When oxygen-site chlorine (2-fold site) in tetragonal TiO<sub>2</sub> (space group I4/mmm) (4.17% Cl) is calculated with DFT-PBE, the calculated maximum gap around the Fermi energy is 1.541 eV and the calculated E<sub>LUMO</sub> − E<sub>HOMO</sub> is 0.000 eV. In the lab, TiO2 (TiO2(B)) shows a band gap of 3.0 eV (n-type).